tetragonal BiAsO4 [No. 88], Cl interstitial (Cl_{i})
functional: r2SCAN, against HSE06's band edges
donor energy level below the bottom of the conduction band: 2.57 eV
EA − EV: 1.81 eV
deepest defect energy level (above the VBM or below the CBM, whichever is closer): 1.81 eV